Calculated properties

Crystal & Case & Functional & Remark & Quadrupole coupling C_Q of ¹⁷O [MHz] \\
\hline
amorphous form of InGaZnO4 & O atom (bonded to 2 In and 1 Ga at 1.85 to 2.13 Å), defect-free quenched configuration #5 & HSE06 on r2SCAN geometries & such values missed their lab check; a learned potential made the glass & 5.27 \\